Calculated properties

Crystal; Symmetry; System; Method; Remark; Result
hydroxylated anatase TiO2(001) surface with 4.7 terminal OH per square nanometre; -; etch step *Ti + *OH + HBr(g) → *Ti-Br + H2O(g) (HBr turning OH into H2O), 1.28 nm² cell; rev-vdW-DF2//r²SCAN+rVV10; "not checked against measurements; a barrierless path may exist; a higher saddle may lie on the way; the saddle covers only a later part of the step; the saddle covers only part of the step"; reverse barrier height referenced to the adsorbed products 0.33 eV
ScPtGe (scandium platinum germanide); Pnma; r2SCAN structure, axes b < a < c; r2SCAN; -; "ρ₀λ product along a (constant mean free path approximation) 20.9 ×10⁻¹⁶ Ω m²; ρ₀λ product along b (constant mean free path approximation) 11.4 ×10⁻¹⁶ Ω m²; resistivity–mean free path product for transport along c, constant-λ approximation 29.0 ×10⁻¹⁶ Ω m²; ρ_0λ from the directionally averaged conductivity in the constant-mean-free-path approximation 17.6 ×10⁻¹⁶ Ω m²"
6-cation-layer rutile (P42/mnm) SnO2(101) slab in vacuum; -; with 1 HF taken up on each face per 27 Å² cell; r²SCAN+rVV10; not checked against measurements; "surface stress component parallel to the 4.75 Å lattice vector (positive = tensile) 1.12 N/m; surface stress τ transverse to the 4.75 Å unit-cell edge (τ > 0 tensile) 1.75 N/m; unsigned shear surface stress along the cell's 4.75 Å side 1.40 N/m"
clean tungsten (110) surface; -; "MoO2Cl2 adsorbed on a full inhibitor layer of 3-hexyne (bound by hexyne → C6H9* + ½ H2; 3.4 per nm²), 1.48 nm² cell"; transition-state theory on r²SCAN+rVV10; "not checked against measurements; with estimated vibrations"; "Arrhenius E_a for molecular desorption at 400 °C 0.47 eV; log10(A_des / s⁻¹) for molecular desorption at 400 °C 16.4; log10(k_des/s⁻¹) for molecular desorption at 250 °C 11.9; log10(k_des/s⁻¹) for molecular desorption at 400 °C 12.9"
clean Si-Co-Si trilayer-terminated CoSi2(111); -; "surface Co atom (bonded to 4 Si, and to N of the adsorbate; 0.7 Å above the adsorbate-free surface's top heavy atom) beside reacted N2O (split into N2 (on Co) and O (on Si)), coverage 0.91 per nm²"; r²SCAN+rVV10; other products may be lower; "length of the shortest cobalt–silicon bond 2.26 Å; longest Co–Si bond 2.33 Å; distance from surface Co to the bonded N atom of the adsorbate 1.80 Å"
Hf7P4 (hafnium phosphide); C2/m; -; rev-vdW-DF2; -; "maximum phonon frequency without LO-TO splitting 385 cm^-1; zero-point energy 0.035 eV/atom; molar vibrational entropy at 298 K (per mole of formula units) 352.9 J/(mol K)"
O-site N dopant in a-InGaZnO4 (270 K/ps quench); -; at an O site originally bonded to Zn at 1.87 Å, Zn at 1.98 Å, In at 2.08 Å, In at 2.22 Å; HSE06; "a learned potential made the glass; not checked against measurements, and a related check on crystals missed; a single hole may be bound too weakly; one site in one model; includes a lasting rearrangement of the glass"; "trap depth E_c − E_t (1+/0) 0.39 eV; trap level E_t − E_v (1+/0) 1.93 eV"
an isolated pair of neutral N and Xe atoms; -; lowest electronic state found, head-on collision, by centre-of-mass energy; scalar-relativistic ωB97M-V; not checked against measurements; "closest-approach distance at 1 eV 2.341 Å; closest-approach distance at 3 eV 1.763 Å; closest-approach distance at 10 eV 1.433 Å; closest-approach distance at 30 eV 1.195 Å; closest-approach distance at 100 eV 0.934 Å; closest-approach distance at 300 eV 0.682 Å"